RPBE gives rhombohedral Sb₂Te₃ in R3̄m, no. 166 (remark: it relaxed far from the starting structure) a highest Γ phonon frequency (with NAC) of 163 cm⁻¹.

HSE06+D3 predicts that CaO has a highest Γ phonon frequency (with NAC) of 592 cm⁻¹ and a longitudinal optical phonon frequency at the Γ point of 592 cm⁻¹. In experiments on it, the zone-centre LO phonon is 587 cm⁻¹ (NaCl type, infrared reflection analysis).

PBE+D3 gives rock-salt KCl in Fm-3m a highest Γ phonon frequency (with NAC) of 210 cm⁻¹ and a longitudinal optical phonon frequency at the Γ point of 210 cm⁻¹. Experimentally, KCl (Fm-3m) has a zone-centre LO phonon of 214 cm⁻¹ (infrared reflectivity oscillator fit).

BLYP predicts that ilmenite NiO₃Ti in R3̄, no. 148 has a highest Γ phonon frequency (with NAC) of 674 cm⁻¹.

r2SCAN+rVV10 predicts that perovskite KMgF3 in Pm-3m has a highest Γ phonon frequency (with NAC) of 580 cm⁻¹.

PBE0 predicts that xenotime O₄PY in I4₁/amd, no. 141 has a highest Γ phonon frequency (with NAC) of 1203 cm⁻¹.

GGA-PBE gives rock salt BaO a highest Γ phonon frequency (with NAC) of 383 cm⁻¹ and a longitudinal optical phonon frequency at the Γ point of 383 cm⁻¹. Experimentally, BaO (Fm-3m) has a zone-centre LO phonon of 440 cm⁻¹.

BLYP predicts that KI in Fm-3m has a highest Γ phonon frequency (with NAC) of 120 cm⁻¹ and a longitudinal optical phonon frequency at the Γ point of 120 cm⁻¹. As measured, it has a zone-centre LO phonon of 141 cm⁻¹ (rock salt).